Calculated properties

Task: estimate the hybrid DFT (HSE06) result for PdSi2O5 (Pnma).
Answer: cell volume per atom 19.9 Å^3/atom